{"compound": "GaP (gallium monophosphide)", "system": "V_Ga–Si_Ga center, charge 0, spin 1, about Cs symmetry, nucleus: P with 4 Ga at 2.36 to 2.38 Å, 3.85 Å from the atom with the most spin, mean of 2 alike", "method": "HSE06", "remark": "the isotropic part lacks core polarization", "³¹P HFC Axx (principal value of smallest magnitude) [MHz]": 8.77, "intermediate-magnitude principal value of the ³¹P hyperfine tensor [MHz]": 9.16, "strongest principal phosphorus-31 hyperfine coupling [MHz]": 35.1}